Calculated properties

According to r2SCAN molecular dynamics, the recoil ejection of HfF4 from the surface of fluorinated monoclinic HfO2(-111), with 18.3 F per nm², then modified (O replaced by 2 F: 2.3 per nm²) (outward normal recoil on the HfF4 moiety as a whole, bridging ligands shared with neighbours included, surface coordination 3 Hf-F/2 F-Hf, Hf 1.52 Å down from the highest atom, 1.31 nm² surface cell, 0 K, 10.42 eV, one trajectory) (remark: may be off, as the trajectory didn't conserve energy well) has a magnetisation integrated within the HfF4 group's atomic spheres at t = 20.04 fs of 0.00 μ_B, a magnetisation integrated within the HfF4 group's atomic spheres at t = 41.04 fs of 0.00 μ_B, a magnetisation integrated within the HfF4 group's atomic spheres at t = 65.04 fs of 0.00 μ_B, a magnetisation integrated within the HfF4 group's atomic spheres at t = 98.04 fs of 0.00 μ_B, a magnetisation integrated within the HfF4 group's atomic spheres at t = 142.74 fs of 0.00 μ_B and a magnetisation integrated within the HfF4 group's atomic spheres at t = 211.75 fs of 0.00 μ_B.